r²SCAN on HSE06 geometries predicts that the Sc-C pair (Sc_Zr–C_O) in m-ZrO2 (charge +1, spin 1, on the O site with 3 Zr at a mean 2.09 Å, about C1 symmetry, nucleus: Zr with 6 O at 2.10 to 2.23 Å and 1 C at 2.37 Å, 2.37 Å from the atom with the most spin) (remark: the isotropic part is numerically unsure by about 3 MHz; the isotropic part lacks core polarization; in a test radical the isotropic part was over 25% off the all-electron value) has an isotropic ⁹¹Zr hyperfine coupling a of -31.0 MHz.